{"compound": "Ba₂PuPoO₆", "space_group": "C2/m", "method": "HSE", "calculated smallest direct gap [eV]": 3.04}